First-principles data

When As1 Bi2 P1 Sc4 (space group P2/m) is calculated with r²SCAN, the smallest first-neighbour distance of phosphorus is 2.705 Å and the d_max from P to its first coordination shell is 2.708 Å. We ran HSE06 on Cs2KRbAu2P2 (space group Pm) and found that its smallest first-neighbour distance of phosphorus is 2.402 Å and its d_max from P to its first coordination shell is 2.403 Å.